DFT results

With r2SCAN meta-GGA, we obtain for a P_Te center (next to 2 Ac, 3 Na and 1 Sb) in monoclinic Na2AcSbTe4 (space group P2/m, no. 10) (1-in-16 replacement) (remark: doubtful: the cells may differ in a second way, such as a distortion that only some of them made, so their differences needn't come from the stated change) a cell length b of 4.587 Å and a volume change per atom of -0.689 %.
Calculations on CsKPb2Bi2 (space group Cm) with r2SCAN meta-GGA yield a cell length b of 6.966 Å and a lattice parameter c of 7.174 Å.
Calculations on monoclinic SrMg5Ni2 (space group C2/m, no. 12) with r2SCAN meta-GGA (remark: doubtful: two programs disagree under PBEsol) yield a cell length b of 10.21 Å.
With HSE06 hybrid DFT, we obtain for vanadium at the Si position in monoclinic Cu2SiS3 (25% V doping) (remark: doubtful) a cell length b of 11.23 Å and a volume change per atom of 0.945 %.
With r²SCAN+rVV10, we obtain for orthorhombic ZnSnSCl2 (space group Cmcm, no. 63) (remark: doubtful: two programs disagree under rev-vdW-DF2) a cell length b of 12.88 Å.
Calculations on monoclinic YFeF6 (space group C2/m, no. 12) with r²SCAN+rVV10 (remark: doubtful) yield a cell length b of 7.844 Å.
With HSE06 hybrid DFT, we obtain for monoclinic BaAuNiF6 (space group C2, no. 5) (remark: doubtful: two programs disagree under PBEsol) a cell length b of 9.514 Å.
With HSE06 hybrid DFT, we obtain for ZnN6 (space group C2) (remark: doubtful) a cell length b of 5.781 Å.